| Formula | Space group | Case | Theory | Remark | Equilibrium Ea for Hf-vacancy-assisted diffusion from the ground-state site, Hf-rich [eV] | Equilibrium activation energy Q for diffusion via Hf vacancies in the C-rich limit, measured from its lowest-energy site [eV] |
|---|---|---|---|---|---|---|
| HfC | Fm-3m | dissolved Re, rich limits set by the pure elements or spontaneous vacancies, ignoring other compounds | optB86b-vdW on r2SCAN geometries | the same calculation in r2SCAN missed its lab check; this route is in doubt | 12.52 | 11.10 |